First-principles data

| Crystal | Space group | System | Method | Remark | Result |
|---|---|---|---|---|---|
| reaction Al(C2H5)(Cp)* → Al(C2H5)* + (Cp)* on Al-terminated RuAl(100) | - | - | harmonic transition-state theory on optB88-vdW//rev-vdW-DF2 | the same calculation in rev-vdW-DF2 missed its lab check on barriers; the barrier may be too low, as DFT didn't follow the whole path | log10 of the rate constant of the forward reaction in s⁻¹ at 200 °C 4.5; log10 of the rate constant of the forward reaction in s⁻¹ at 300 °C 6.0; log10 of the rate constant of the forward reaction in s⁻¹ at 400 °C 7.1; 300 °C reverse rate constant per site at unit coverages, log10(k/s⁻¹) 7.2 |
| I⁻ + SiCl2⁺ ion-pair channel of gas-phase SiCl2I under electron impact | - | - | PBE0-D3(BJ)//ωB97X-D3(BJ) | not checked against measurements | thermochemical threshold E_th(0 K) 8.11 eV |
| Rh | Fm-3m | H on an interstitial site at the 90° (edge) 1/2⟨110⟩ dislocation, Burgers vector 1/2⟨110⟩, line along ⟨112⟩, glide plane (111), one defect per 9.3 Å of line | DFT-PBEsol | - | nearest-neighbor distance of H in the bulk 1.93 Å; Löwdin charge of H in the bulk -0.11 e |
| vapor-phase conversion of IrF6 and Al(CH3)3 into Ir(CH3)F5 and Al(CH3)2F by exchange of ligands | - | - | ωB97X-D3(BJ) | - | entropy change of the reaction at 298 K and 1 bar 48.1 J/(mol K); ZPE contribution to the enthalpy of reaction 2.4 kJ mol⁻¹ |
| breakdown of CHCHCHCCCO already adsorbed on ruthenium (10-11) into CHCHCHCC* and CO* | - | - | harmonic transition-state theory on RPBE//rev-vdW-DF2 | - | log10 of the rate constant of the forward reaction in s⁻¹ at 200 °C 10.9; log10 of the rate constant of the forward reaction in s⁻¹ at 300 °C 11.2; log10 of the rate constant of the forward reaction in s⁻¹ at 400 °C 11.5; 300 °C reverse rate constant per site at unit coverages, log10(k/s⁻¹) 2.0 |
| reaction 7 CuAl2(s) + Al(C2H5)3(g) → 2 Al4C3(s) + 7 CuAl(s) + 15/2 H2(g) | - | - | optB88-vdW//rev-vdW-DF2 | this method missed its lab check, putting depositions too far uphill | electronic energy of reaction -1.54 eV; Gibbs free energy change at 200 °C for gaseous reactants and products each at 1 bar -5.85 eV; Gibbs free energy change at 300 °C for gaseous reactants and products each at 1 bar -6.41 eV; Gibbs free energy change at 400 °C for gaseous reactants and products each at 1 bar -7.00 eV |
| Ga on As's site near the interface of pseudomorphic Al0.25Ga0.75As on GaAs(001) | - | 4.9 Å into the Al0.25Ga0.75As from interface 1, at a site bonded to 1 Al + 3 Ga | hybrid DFT (HSE06) | one site in one model; this method missed its lab check | vertical charge transition level above the GaAs VBM (charge -1 → -2) 1.00 eV; Franck-Condon shift in the final state of the -1 → -2 charge transition 0.25 eV; vertical charge transition level above the GaAs VBM (charge -2 → -1) 0.53 eV; Franck-Condon shift in the final state of the -2 → -1 charge transition 0.22 eV; offset ΔQ of the potential energy minima in the configuration coordinate diagram, -1/-2 2.5 amu^½ Å |
| a-InGaZnO (In:Ga:Zn = 10:1:1) | - | O atom (bonded to 3 In and 1 Zn; 3.12 Å from the defect) at an O vacancy holding two H (charge 0; as two H on metals; the missing O was bonded to 2 In, 1 Ga and 1 Zn; nearest metals Ga at 2.2 Å, Zn at 2.2 Å, In at 2.2 Å, In at 2.3 Å and In at 3.6 Å) | LAK on r2SCAN geometries | such values missed their lab check; a learned potential made the glass | NQCC C_Q for ¹⁷O -1.18 MHz |